Simulation summary

YBiAl2O6 (space group Pmc21); r²SCAN; calculated band gap 3.81 eV
CuFeO2 (space group No. 9); r2SCANh; calculated band gap 1.32 eV [measured: CuFeO2 (delafossite, R-3m): band gap = 1.5 eV (indirect, approximate)]
Cr2VN3 (space group R-3m); GGA-PBE; calculated band gap 0.00 eV
Sr3GeO (space group Pnma); GGA-PBE; calculated band gap 0.41 eV